formula  case  method  remark  quadrupole coupling C_Q of ¹¹⁵In [MHz]  field-gradient asymmetry η
amorphous InGaZnO4 (cooled at 3 K/ps)  In atom (bonded to 6 O; 1.90 Å from the defect) at an O vacancy (charge +2; the missing O was bonded to 3 In; nearest metals In at 1.9 Å, In at 2.3 Å, In at 2.3 Å, Ga at 3.0 Å and Ga at 3.5 Å)  r2SCAN meta-GGA  such values missed their lab check, which had only other elements; a learned potential made the glass  157  0.47